First-principles data

1. gas-phase reaction InMe2(NH2) → InMe2 + NH2: ωB97M-V//PBE0-D3(BJ) (remark: not checked against measurements) bond dissociation enthalpy at 298 K 324.4 kJ/mol, Gibbs energy of reaction at 298 K and 1 bar 278 kJ/mol, Gibbs energy of reaction at 500 K and 1 bar 246 kJ/mol, Gibbs energy of reaction at 700 K and 1 bar 214 kJ/mol
2. gas-phase reaction ZnCl(OtBu) → ZnCl + OtBu: PBE0-D3(BJ) (remark: not checked against measurements) bond dissociation enthalpy at 298 K 333.5 kJ/mol, reaction entropy at 298 K and 1 bar 162 J/(mol K)
3. gas-phase reaction Ge(mmp)2 → Ge(mmp) + mmp, mmp: 1-methoxy-2-methyl-2-propoxo: ωB97M(2)//PBE0-D3(BJ) (remark: not checked against measurements) bond dissociation enthalpy at 298 K 413.9 kJ/mol
4. gas-phase reaction GeH2(NMe2)2 → GeH2(NMe2) + NMe2: ωB97M-V//PBE0-D3(BJ) (remark: not checked against measurements) bond dissociation enthalpy at 298 K 290.3 kJ/mol, Gibbs energy of reaction at 298 K and 1 bar 232 kJ/mol, Gibbs energy of reaction at 500 K and 1 bar 191 kJ/mol, Gibbs energy of reaction at 700 K and 1 bar 150 kJ/mol
5. gas-phase reaction TaF4(SMe) → TaF4 + SMe: ωB97M-V//PBE0-D3(BJ) (remark: not checked against measurements) bond dissociation enthalpy at 298 K 307.1 kJ/mol, Gibbs energy of reaction at 298 K and 1 bar 258 kJ/mol, Gibbs energy of reaction at 500 K and 1 bar 223 kJ/mol, Gibbs energy of reaction at 700 K and 1 bar 188 kJ/mol
6. gas-phase reaction SeMe(NCO) → SeMe + NCO: ωB97M-V//PBE0-D3(BJ) (remark: not checked against measurements) bond dissociation enthalpy at 298 K 249.9 kJ/mol, Gibbs energy of reaction at 298 K and 1 bar 206 kJ/mol, Gibbs energy of reaction at 500 K and 1 bar 175 kJ/mol, Gibbs energy of reaction at 700 K and 1 bar 144 kJ/mol
7. gas-phase reaction GaMe3 → GaMe2 + Me: PBE0-D3(BJ) (remark: not checked against measurements) bond dissociation enthalpy at 298 K 307.4 kJ/mol, reaction entropy at 298 K and 1 bar 155 J/(mol K)
8. the gas-phase reaction GaCl3(NHMe2) → GaCl3 + HNMe2: ωB97M-V//PBE0-D3(BJ) (remark: this method missed its lab check) bond dissociation enthalpy at 298 K 156.6 kJ/mol, Gibbs energy of reaction at 298 K and 1 bar 108 kJ/mol, Gibbs energy of reaction at 500 K and 1 bar 73 kJ/mol, Gibbs energy of reaction at 700 K and 1 bar 39 kJ/mol
9. gas-phase reaction Rh(EtCp)(chd) → Rh(EtCp) + chd, chd: 1,3-cyclohexadiene: PBE0-D3(BJ) (remark: not checked against measurements) bond dissociation enthalpy at 298 K 332.1 kJ/mol, reaction entropy at 298 K and 1 bar 220 J/(mol K)
10. gas-phase reaction Cd(OEt)2 → Cd(OEt) + OEt: ωB97M-V//PBE0-D3(BJ) (remark: not checked against measurements) bond dissociation enthalpy at 298 K 279.6 kJ/mol, Gibbs energy of reaction at 298 K and 1 bar 223 kJ/mol, Gibbs energy of reaction at 500 K and 1 bar 182 kJ/mol, Gibbs energy of reaction at 700 K and 1 bar 140 kJ/mol
11. gas-phase reaction BMe2(NHMe) → BMe2 + NHMe: r2SCAN-D4//PBE0-D3(BJ) (remark: not checked against measurements) bond dissociation enthalpy at 298 K 508.7 kJ/mol
12. gas-phase reaction SeH(hmds) → SeH + hmds, hmds: bis(trimethylsilyl)amido: ωB97M(2)//PBE0-D3(BJ) (remark: not checked against measurements) bond dissociation enthalpy at 298 K 261.6 kJ/mol
13. gas-phase reaction AlH3(NCMe) → AlH3 + MeCN, NCMe: acetonitrile: ωB97M-V//PBE0-D3(BJ) (remark: this method missed its lab check) bond dissociation enthalpy at 298 K 84.1 kJ/mol, Gibbs energy of reaction at 298 K and 1 bar 47 kJ/mol, Gibbs energy of reaction at 500 K and 1 bar 20 kJ/mol, Gibbs energy of reaction at 700 K and 1 bar -6 kJ/mol
14. gas-phase reaction Si(CH2SiMe3)(NMe2)3 → Si(NMe2)3 + CH2SiMe3: PBE0-D3(BJ) bond dissociation enthalpy at 298 K 373.8 kJ/mol, reaction entropy at 298 K and 1 bar 239 J/(mol K)
15. gas-phase reaction MoH5 → MoH4 + H: r2SCAN-D4//PBE0-D3(BJ) (remark: not checked against measurements) bond dissociation enthalpy at 298 K 208.7 kJ/mol
16. gas-phase reaction CH2Br2 → CH2Br + Br: PBE0-D3(BJ) bond dissociation enthalpy at 298 K 266.3 kJ/mol, reaction entropy at 298 K and 1 bar 142 J/(mol K)
17. gas-phase reaction BCl2(OtBu) → BCl(OtBu) + Cl: PBE0-D3(BJ) (remark: not checked against measurements) bond dissociation enthalpy at 298 K 485.7 kJ/mol, reaction entropy at 298 K and 1 bar 148 J/(mol K)
18. gas-phase reaction Sn(SiMe3)Cl3 → SnCl3 + SiMe3: CCSD(T)//PBE0-D3(BJ) bond dissociation enthalpy at 298 K 305.6 kJ/mol
19. gas-phase reaction W(CF3)Cl5 → WCl5 + CF3: ωB97M(2)//PBE0-D3(BJ) (remark: spin-orbit coupling is treated only roughly) bond dissociation enthalpy at 298 K 94.4 kJ/mol
20. gas-phase reaction MoO2Cl2(NCMe) → MoO2Cl2 + MeCN, NCMe: acetonitrile: ωB97M(2)//PBE0-D3(BJ) (remark: this method missed its lab check) bond dissociation enthalpy at 298 K 38.1 kJ/mol
21. gas-phase reaction RhCp(CO)(PH3) → RhCp(CO) + PH3: ωB97M(2)//PBE0-D3(BJ) (remark: not checked against measurements; a ground state's spin is unsure) bond dissociation enthalpy at 298 K 213.0 kJ/mol
22. gas-phase reaction Ru(C5Me5)2 → Ru(C5Me5) + C5Me5: r2SCAN-D4//PBE0-D3(BJ) (remark: not checked against measurements) bond dissociation enthalpy at 298 K 563.2 kJ/mol
23. gas-phase reaction Al(SH)3 → Al(SH)2 + SH: PBE0-D3(BJ) (remark: not checked against measurements) bond dissociation enthalpy at 298 K 376.3 kJ/mol, reaction entropy at 298 K and 1 bar 151 J/(mol K)
24. gas-phase reaction Si(NCO)(NMe2)3 → Si(NMe2)3 + NCO: ωB97M(2)//PBE0-D3(BJ) (remark: not checked against measurements) bond dissociation enthalpy at 298 K 536.7 kJ/mol